Calculations on Li₂MgSiS₄ [I4̄] with time-dependent LDA yield a main peak position of the TDDFT energy-loss function of 17.7 eV.
Calculations on AlPS₄ [I4̄] with time-dependent LDA yield a main peak position of the TDDFT energy-loss function of 19.5 eV.
With time-dependent LDA, we obtain for Ru3Al2B2 [Cmmm] a main peak position of the TDDFT energy-loss function of 24.3 eV.
Calculations on RbMgCl₃ [P6₃/mmc] with time-dependent LDA yield a main peak position of the TDDFT energy-loss function of 21.9 eV.
Calculations on BaPt5Si [P4/mmm] with time-dependent LDA yield a main peak position of the TDDFT energy-loss function of 29.8 eV.
With time-dependent LDA, we obtain for EuAl₂O(BO₃)₂ [R32] a main peak position of the TDDFT energy-loss function of 24.5 eV.
With time-dependent LDA, we obtain for Cs2LiAlBr6 [Fm-3m] a main peak position of the TDDFT energy-loss function of 20.3 eV.
With time-dependent LDA, we obtain for Al₃PS₆ [R3̄] a main peak position of the TDDFT energy-loss function of 20.1 eV.
Calculations on V6RhSi [Pm-3] with time-dependent r2SCAN yield a main peak position of the TDDFT energy-loss function of 22.9 eV.
Calculations on Ruddlesden-Popper SrGd₂Al₂O₇ with time-dependent LDA yield a main peak position of the TDDFT energy-loss function of 33.6 eV.
Calculations on IrPtBe₂ [Fm3̄m] with time-dependent r2SCAN yield a main peak position of the TDDFT energy-loss function of 26.4 eV.
Calculations on spinel GeSi₂N₄ with time-dependent r2SCAN yield a main peak position of the TDDFT energy-loss function of 25.6 eV.
With time-dependent LDA, we obtain for Os₂B [P6₃/mmc] a main peak position of the TDDFT energy-loss function of 30.7 eV.
Calculations on Tc2H [P-31m] with time-dependent LDA yield a main peak position of the TDDFT energy-loss function of 28.3 eV.
With time-dependent LDA, we obtain for Re₃Tc [Pm3̄m] a main peak position of the TDDFT energy-loss function of 29.0 eV.
Calculations on Re₈RuAl₂Si₃ [P4mm] with time-dependent r2SCAN yield a main peak position of the TDDFT energy-loss function of 26.1 eV.
Calculations on Cs₂MgMnCl₆ [Fm3̄m] with time-dependent LDA yield a main peak position of the TDDFT energy-loss function of 21.9 eV.
With time-dependent r2SCAN, we obtain for eta-carbide Nb₃Cr₃C a main peak position of the TDDFT energy-loss function of 23.3 eV.
Calculations on Ti₂CN [R3̄m] with time-dependent LDA yield a main peak position of the TDDFT energy-loss function of 24.2 eV.
With time-dependent LDA, we obtain for Zr₄C₃H [R3̄m] a main peak position of the TDDFT energy-loss function of 20.0 eV.
With time-dependent LDA, we obtain for LiMgCl₃ [Imm2] a main peak position of the TDDFT energy-loss function of 19.9 eV.
Calculations on RbGdS₂ [R3̄m] with time-dependent LDA yield a main peak position of the TDDFT energy-loss function of 20.6 eV.
Calculations on LiAlS₂ [I4̄2d] with time-dependent r2SCAN yield a main peak position of the TDDFT energy-loss function of 18.1 eV.
With time-dependent LDA, we obtain for SrSiP₂ [I4̄2d] a main peak position of the TDDFT energy-loss function of 15.3 eV.